* reaction Rh(C2H4)2(acac)* → Rh(C2H4)2* + acac* on Rh(211) precovered with 1.7 acac per nm², 1.78 nm² cell, acac: acetylacetonate: harmonic transition-state theory on r²SCAN+rVV10//rev-vdW-DF2 (remark: the same calculation in rev-vdW-DF2 missed its lab check on clean surfaces' barriers; a lower path may have been missed; any barrier to entering the layer is left out; DFT didn't follow the whole path; the slab's lower magnetic state isn't used; may be too fast, as any rise to the separated fragments isn't counted) log10(sr) at 300 °C, with sr the reactive sticking coefficient without blocking by the layer 0.0
* the reaction Mo((CH3)3CN)2(N(CH3)2)2* → Mo((CH3)3CN)(N(CH3)2)2* + (CH3)3CN* on Mo(321) precovered with 16.2 B per nm², 1.67 nm² cell: harmonic transition-state theory on rev-vdW-DF2 (remark: this method missed its lab check on clean surfaces' barriers; the barrier may be far too high, as the path may not begin at the reactant's lowest pose; the surface itself rearranges; only an estimate, as no saddle converged; may be too fast, as any rise to the separated fragments isn't counted) log₁₀ of the surface reaction probability per collision from the gas phase at 300 °C 0.0
* SiH2I2* dissociation to SiHI2* + H* on the (111) face of Si-terminated CoSi2 carrying 1.8 PF3 per nm², surface cell area 1.12 nm²: harmonic transition-state theory on rev-vdW-DF2 (remark: this method missed its lab check on clean surfaces' barriers; any barrier to entering the layer is left out) log10(sr) at 300 °C, with sr the reactive sticking coefficient without blocking by the layer -2.7
* reaction Ru(C2H5)Cp(CO)2* → RuCp(CO)2* + C2H5* on Ru(0001) precovered with 5.0 C2H5 per nm², surface cell area 1.59 nm²: harmonic transition-state theory on RPBE//rev-vdW-DF2 (remark: the layer rearranges into a higher form than its reference, and a lower one may exist; the search may have missed a lower arrangement of the layer; any barrier to entering the layer is left out; may be too fast, as any rise to the separated fragments isn't counted) log10(sr) at 300 °C, with sr the reactive sticking coefficient without blocking by the layer -35.7
* TaCl5* → TaCl4* + Cl* on H-precovered, Al-terminated Al3Ta(110) (17.2 H/nm²), surface cell area 1.4 nm²: harmonic transition-state theory on optB88-vdW//rev-vdW-DF2 (remark: the same calculation in rev-vdW-DF2 missed its lab check on clean surfaces' barriers; the surface itself rearranges; the search may have missed a lower arrangement of the layer; may include a further rebuilding of the surface; any barrier to entering the layer is left out; may be too fast, as any rise to the separated fragments isn't counted) log10(sr) at 300 °C, with sr the reactive sticking coefficient without blocking by the layer 0.0
* the reaction Ir(EtCp)(chd)* → Ir(chd)* + (EtCp)* on Ir(211) precovered with 1.6 (EtCp) per nm², 1.82 nm² cell, chd: 1,3-cyclohexadiene: harmonic transition-state theory on r²SCAN+rVV10//rev-vdW-DF2 (remark: the same calculation in rev-vdW-DF2 missed its lab check on clean surfaces' barriers; the barrier may be far too high, as the path may not begin at the reactant's lowest pose; may be too fast, as any rise to the separated fragments isn't counted) log10(sr) at 300 °C, with sr the reactive sticking coefficient without blocking by the layer 0.0
* Nb(CH3)3Cl2* dissociation to Nb(CH3)3Cl* + Cl* on the (10-12) face of Si-terminated NbSi2 carrying 6.5 CH3 per nm², surface cell area 1.53 nm²: harmonic transition-state theory on r²SCAN+rVV10//rev-vdW-DF2 (remark: the same calculation in rev-vdW-DF2 missed its lab check on clean surfaces' barriers; the barrier may be far too high, as the path may not begin at the reactant's lowest pose; the surface itself rearranges; the layer rearranges into a higher form than its reference, and a lower one may exist; may include a further rebuilding of the surface; no saddle was found on the path; may be too fast, as any rise to the separated fragments isn't counted) log10(sr) at 300 °C, with sr the reactive sticking coefficient without blocking by the layer -20.5
* reaction Cu(P(CH3)3)(acac)* → Cu(acac)* + P(CH3)3* on Al-terminated θ-CuAl2(001) precovered with 16.4 H per nm², 1.83 nm² cell, acac: acetylacetonate: harmonic transition-state theory on r²SCAN+rVV10//rev-vdW-DF2 (remark: the same calculation in rev-vdW-DF2 missed its lab check on clean surfaces' barriers; the saddle has no imaginary mode on a rigid slab; the surface itself rearranges; the layer rearranges into a higher form than its reference, and a lower one may exist; may include a further rebuilding of the surface; may be too fast, as any rise to the separated fragments isn't counted) log10(sr) at 300 °C, with sr the reactive sticking coefficient without blocking by the layer 0.0
* elementary step WOCl4* → WOCl3* + Cl* on tetragonal WSi2(112) (Si termination) with N(CH3)2 pre-adsorbed at 3.2 per nm², surface cell area 1.24 nm²: harmonic transition-state theory on rev-vdW-DF2 (remark: this method missed its lab check on clean surfaces' barriers; the layer rearranges into a higher form than its reference, and a lower one may exist; any barrier to entering the layer is left out; may be too fast, as any rise to the separated fragments isn't counted) log10(sr) at 300 °C, with sr the reactive sticking coefficient without blocking by the layer 0.0
* the reaction AlH2(Cp)* → AlH(Cp)* + H* on Al/Ru-terminated RuAl(110): harmonic transition-state theory on r²SCAN+rVV10//rev-vdW-DF2 (remark: the same calculation in rev-vdW-DF2 missed its lab check on barriers; the slab's lower magnetic state isn't used) log₁₀ of the surface reaction probability per collision from the gas phase at 300 °C 0.0
* SiH2Cl2* → SiH2Cl* + Cl* on Mo-precovered, Si-terminated Mo3Si(110) (17.7 Mo/nm²), surface cell area 1.35 nm²: harmonic transition-state theory on optB88-vdW//rev-vdW-DF2 (remark: the same calculation in rev-vdW-DF2 missed its lab check on clean surfaces' barriers; may be too fast, as any rise to the separated fragments isn't counted; a reactant or product has no intact minimum; further bonds break past the saddle) log₁₀ of the surface reaction probability per collision from the gas phase at 300 °C 0.0
* Al(CH3)2Cl* → Al(CH3)2* + Cl* on F-precovered, Al-terminated Al3Ti(110) (15.0 F/nm²), surface cell area 1.4 nm²: harmonic transition-state theory on r²SCAN+rVV10//rev-vdW-DF2 (remark: the same calculation in rev-vdW-DF2 missed its lab check on clean surfaces' barriers; the layer has a lower arrangement that the search missed; the surface itself rearranges; the layer rearranges into a higher form than its reference, and a lower one may exist; may include a further rebuilding of the surface; any barrier to entering the layer is left out; only an estimate, as no saddle converged; may be too fast, as any rise to the separated fragments isn't counted) log10(sr) at 300 °C, with sr the reactive sticking coefficient without blocking by the layer 0.0
* dissociation of adsorbed Al(C2H5)3 into adsorbed Al(C2H5)2 and C2H5 on the Al/Sc-terminated Al3Sc(111) surface bearing 5.2 I atoms per nm², surface cell area 1.16 nm²: harmonic transition-state theory on optB88-vdW//rev-vdW-DF2 (remark: the same calculation in rev-vdW-DF2 missed its lab check on clean surfaces' barriers; the saddle has no imaginary mode on a rigid slab; any barrier to entering the layer is left out; may be too fast, as any rise to the separated fragments isn't counted) log10(sr) at 300 °C, with sr the reactive sticking coefficient without blocking by the layer -2.6
* dissociation of adsorbed SiH3CH3 into adsorbed SiH2CH3 and H on the Si-terminated C54-TiSi2(111) surface precovered with 10.3 CH3/nm², surface cell area 1.36 nm²: harmonic transition-state theory on r²SCAN+rVV10//rev-vdW-DF2 (remark: the same calculation in rev-vdW-DF2 missed its lab check on clean surfaces' barriers; the layer has a lower arrangement that the search missed; the barrier may be too high, as the path starts above the reactants' lowest state; the surface itself rearranges; counts from the reactant's rearranged layer; may include a further rebuilding of the surface) log10(sr) at 300 °C, with sr the reactive sticking coefficient without blocking by the layer -22.4
* reaction Si2Cl6* → 2 SiCl3* on Ni/Si-terminated NiSi(111) precovered with 5.2 Cl per nm², surface cell area 1.16 nm²: harmonic transition-state theory on RPBE//rev-vdW-DF2 (remark: the search may have missed a lower arrangement of the layer; only an estimate, as no saddle converged; may be too fast, as any rise to the separated fragments isn't counted) log10(sr) at 300 °C, with sr the reactive sticking coefficient without blocking by the layer -42.9